First-principles data

With PBE, we obtain for Hf3ZrC4 in R-3m ([0001] axis strained uniaxially by -2.25%) a D(E) averaged from about 0.2 eV below to about 0.2 eV above EF of 0.140 states/eV per atom, a strain energy per atom of 8.323 meV per atom and a uniaxial stress (+ tensile, − compressive) of -9.093 GPa.

Calculations on AlTiGeN in P-6m2 (-1% biaxial strain parallel to (0001)) with rev-vdW-DF2 yield a strain energy per atom of 2.029 meV per atom and a mean in-plane stress σ∥ (positive = tensile) of -2.045 GPa.